Task: estimate the DFT (PBEsol) result for the dihafnium nitride (001) surface (Pnnm, No. 58) (9.6 Å film).
Answer: calculated bandgap energy 0.00 eV

Q: What does r2SCAN meta-GGA give for Y₂Ni₃ZnGa₄ (P4̄m2, No. 115)?
A: The mean density of states in a window of roughly ±0.4 eV centred on E_F is 0.591 states/eV per atom.

Task: estimate the r2SCAN meta-GGA result for a neutral Hf vacancy in ScHfZr6 (Amm2) (32-atom cell).
Answer: average outward relaxation of the first-neighbor shell around the defect 0.004 angstrom and maximum host-atom displacement 0.053 angstrom

Q: What does r2SCAN+rVV10 give for the InMnF₃ (100) surface (Ama2, No. 40) (6.1 Å film) (remark: not the ground state)?
A: The maximum site-projected spin moment is 4.264 μ_B.